compound, symmetry, method, remark, mixing enthalpy with respect to I4̄3m Na₃SbS₄ and I4̄3m Na₃SbSe₄ [meV atom⁻¹]
Na₃SbSe₂S₂, "Fmm2, no. 42", GGA-PBE, doubtful: the cell and its end members may not have kept one structure, -3.503